Calculated properties

At the r2SCAN meta-GGA level, Zn_As in orthorhombic Cu3AsS4 (sublattice concentration 1/4) shows a calculated HOMO-LUMO energy gap ΔE_HL of 0.000 eV.